Crystal	System	Method	Remark	Result
dissociation of adsorbed Si3H8 into adsorbed SiH3SiH2 and SiH3 on the Si-terminated (112) surface of tetragonal MoSi2	-	harmonic transition-state theory on rev-vdW-DF2	this method missed its lab check on barriers	decadic logarithm of the forward rate coefficient in s⁻¹ at 200 °C 6.6; decadic logarithm of the forward rate coefficient in s⁻¹ at 300 °C 7.5; decadic logarithm of the forward rate coefficient in s⁻¹ at 400 °C 8.2; log10 of the reverse reaction rate per site in s⁻¹ at unit coverages and 300 °C -3.9; log10 of the reactive sticking coefficient at 300 °C -4.5
bare Cu(111) surface	acetone adsorbed, at a gas pressure of 10 Pa, in a 0.88 nm² simulation cell	transition-state theory on optB88-vdW//r2SCAN+rVV10	not checked against measurements	log10 of the equilibrium fractional coverage by the intact molecule at 250 °C, ignoring reactions -7.3
O vacancy holding one H in amorphous In-Ga oxide (In:Ga = 2:1)	q = -1, H–Ga = 1.67 Å, H–In = 2.07 Å, nearest O at 2.36 Å from H	r2SCAN	a learned potential made the glass; this method's wavenumbers just missed their lab check	ω_max of H (harmonic) 1484 cm-1; Bader charge on H -0.51 e
homogeneous gas reaction in which NbCl5 and AlI3 swap ligands to yield NbCl4I and AlClI2	-	collision-limit rate theory on PW6B95-D3(BJ)//ωB97X-D3(BJ)	not checked against measurements; no saddle was found, and the real rate may be far lower	upper-bound log₁₀[k_∞(100 °C)/(cm³ molec⁻¹ s⁻¹)] -9.8; upper-bound log₁₀[k_∞(200 °C)/(cm³ molec⁻¹ s⁻¹)] -9.7; upper-bound log₁₀[k_∞(300 °C)/(cm³ molec⁻¹ s⁻¹)] -9.7; upper-bound log₁₀[k_∞(400 °C)/(cm³ molec⁻¹ s⁻¹)] -9.6
free-standing 2H-WS2 monolayer with Rh at the W site	-	r2SCAN+rVV10	such values missed their lab check	(2+/1+) thermodynamic transition level above the valence band edge -0.61 eV; (2+/1+) thermodynamic transition level below the conduction band edge 2.58 eV; (+2/+1) charge transition level relative to the vacuum level -6.56 eV; (1+/0) thermodynamic transition level above the valence band edge 0.42 eV; (1+/0) thermodynamic transition level below the conduction band edge 1.55 eV; (+1/0) charge transition level relative to the vacuum level -5.53 eV
polar orthorhombic ZrO2 (space group 29) with a cation-site Sn fraction of 18.8%	σ = 0, Zr26Sn6O64 SQS (one configuration), monodomain, direction 1 = longest axis, direction 3 = +P defined from the fluorite structure	HSE06	not checked against measurements	d33,f (clamped film, along c) -7.38 pm/V
Al2O3 on GaN(0001)	O atom (bonded to 4 Al at 1.86 to 2.07 Å; 2.8 Å from the defect's centre; 3.8 Å into the amorphous Al2O3 from the interface at the N face (000-1) of GaN) at interstitial H (charge -1; 5.0 Å into the amorphous Al2O3 from the interface at the N face (000-1) of GaN) in a stack	HSE06	one small model of the interface; the glass has partly ordered	IAO atomic charge of oxygen in the electronic ground state -0.87 e
bare Mo(110) surface	reaction MoO2Cl2 → MoO2Cl* + Cl* at a full inhibitor layer of pivalic acid (bound by tBuCOOH → C5H9O* + O* + ½ H2; 2.6 per nm²), less one molecule per cell,, at a gas pressure of 10 Pa, in a 1.54 nm² simulation cell	transition-state theory on rev-vdW-DF2//r2SCAN+rVV10	not checked against measurements; an upper limit; with estimated vibrations	log10 γ (γ = reaction probability per collision) at 400 °C 0.0